Calculated properties

r2SCAN+U run on MoCr2NaF8 in C2/m, #12 finished: magnetization M = 0.00 Bohr magnetons per atom
r2SCAN meta-GGA run on SnInPt2Sr in P4/nmm, #129 finished: absorption cross section per particle volume (C_abs/V) for a small sphere immersed in water, 400 to 700 nm = 30 μm²/μm³, absorption cross section per particle volume (C_abs/V) for a small sphere immersed in water, 700 to 1350 nm = 5.6 μm²/μm³
r2SCAN meta-GGA run on Al3Ir2NiZr2Hf in Amm2, #38 finished: real dielectric function ε_1(633 nm) = 5.0, Im(ε) at 633 nm = 23
r2SCAN meta-GGA run on SnMnSc2C in P4/mmm, #123 finished: 3d orbital population per Sc atom (occupied states) = 1.9, centroid of the occupied Sc 3d PDOS (E_F = 0) = -2.58 eV, 3d orbital population per Mn atom (occupied states) = 5.5, centroid of the occupied Mn 3d PDOS (E_F = 0) = -3.20 eV, 5s orbital population per Sn atom (occupied states) = 1.4, centroid of the occupied Sn 5s PDOS (E_F = 0) = -8.08 eV
r2SCAN meta-GGA run on Sn2Zr4CN in P-3m1, #164 finished: real dielectric function ε_1(633 nm) = 3.6, Im(ε) at 633 nm = 15
r2SCAN meta-GGA run on Ba2SrPd2 in Immm finished: electric field gradient V_zz at Ba = 1.96 ×10²¹ V/m², quadrupole asymmetry parameter for barium = 0.66, absolute value of the nuclear quadrupole coupling constant of barium = 11.2 MHz, highest NQR transition frequency for Ba = 5.99 MHz, electric field gradient V_zz at Sr = 10.7 ×10²¹ V/m², quadrupole asymmetry parameter for strontium = 0.19
r2SCAN meta-GGA run on Al2Au4ScY in R-3m, #166 finished: interband ε_2 at 0.5 eV = 67, interband ε_2 at 0.75 eV = 39, interband ε_2 at 1 eV = 32, interband ε_2 at 1.25 eV = 20, interband ε_2 at 1.5 eV = 18, interband ε_2 at 2 eV = 14
HSE06 hybrid DFT run on Tl2TiCl2F4 in C2/m finished: calculated energy band gap = 3.77 eV